Within RPA@r²SCAN, BaGa2GeO6 [R3] (67% unlike-species pairs, R3 ordering) is found to have an energy measured from that of the R-3 ordering with an unlike-pair fraction of 67% of 5.520 meV per atom.
Within PET-OMAD-S+D3(BJ) (machine-learned potential), Ag2TeCl6 [R3] (33% unlike-species pairs, R3 ordering) (remark: doubtful: a label or description may not fit the structure that was computed) is found to have an energy measured from that of the R-3 ordering with an unlike-pair fraction of 67% of 46.90 meV per atom.